DFT results

r2SCAN meta-GGA predicts that heavily doped GaSb (F-43m) with 3.12% substitution of Ga by Be ([Be] = 5.5×10²⁰ cm⁻³) (ordered array of neutral impurities with -43m local symmetry, at the pure host's r2SCAN+rVV10 lattice parameters) (remark: not checked against measurements) has a mean nearest-neighbour distance of beryllium of 2.471 Å, a Be off-center displacement of 0.00 Å and a mean NN distance dNN of the replaced atom (undoped host) of 2.643 Å.